{"formula": "baddeleyite-type HfO2", "case": "lutetium-carbon pair (Lu_Hf–C_O)", "xc": "HSE06 hybrid DFT", "metastable trap level E_t − E_v (4+/3+) [eV]": 1.71, "metastable trap depth E_c − E_t (4+/3+) [eV]": 3.97, "metastable trap level E_t − E_v (2+/+) [eV]": 3.28, "metastable trap depth E_c − E_t (2+/+) [eV]": 2.41, "metastable trap level E_t − E_v (+/0) [eV]": 2.99, "metastable trap depth E_c − E_t (+/0) [eV]": 2.69}
{"formula": "monoclinic ZrO2", "sg": "P21/c", "case": "tantalum-carbon pair (Ta_Zr–C_O)", "xc": "r2SCAN meta-GGA", "metastable trap level E_t − E_v (6+/5+) [eV]": 0.43, "metastable trap level E_t − E_v (5+/4+) [eV]": 2.01, "metastable trap level E_t − E_v (4+/3+) [eV]": 1.79, "metastable trap level E_t − E_v (3+/2+) [eV]": 1.86, "metastable trap level E_t − E_v (2+/+) [eV]": 2.07, "metastable trap level E_t − E_v (+/0) [eV]": 1.89}